* Mg3Au2In [P4/mmm, No. 123]: DFT-LDA V/N 18.2 Å3/atom
* beta-gallia, ε = -2.4% along [100], all other strain components zero: PBE0 calculated Eg 5.01 eV [experiment: unstrained Ga2O3 (C2/m): band gap = 4.9 eV (bulk)]
* Cs2ThPbS4 [P2/m, No. 10]: MACE-MPA-0+D3(BJ) (machine-learned potential) incompressibility 37 GPa
* Zr4Ge2CN [P-3m1, No. 164], same cell size and shape as Zr4Sn2CN: hybrid DFT (HSE06) calculated Eg 0.00 eV
* ZnGaAlS2O2 [C2, No. 5], biaxial ε∥ = -1%, (001) plane: DFT-LDA V/N 15.5 Å3/atom
* BeTe (beryllium telluride) [P42/mnm, No. 136]: PET-MAD-S 1.6 (machine-learned potential) V/N 23.8 Å3/atom
* Pt3Ag2Cu [P-3m1]: hybrid DFT (HSE06) (remark: without LO-TO splitting) highest optical phonon frequency at Γ 229 cm-1
* TeSe2 [R-3m, No. 166], uniaxial [1-100] strain of +1.5%: optPBE-vdW V/N 29.7 Å3/atom